Simulation summary

Compound, Case, Method, Remark, Si 2p CLS vs. the average BE inside defect-free Si [eV]
structural model 2 of SiO2 on (001)-oriented Si, Si atom (bonded to 1 O at 1.65 Å and 3 Si at 2.31 to 2.38 Å; 1.7 Å from the defect's centre; 1.2 Å into the Si from the interface) at an O vacancy with added H (charge -1; 1.1 Å into the Si from the interface) in a stack, HSE06 ΔSCF, atoms' shifts narrowly missed their lab check; one small model of the interface; the passivant doesn't stay bonded at the defect; the frozen core made Si's shifts 12% too large in test molecules, 0.46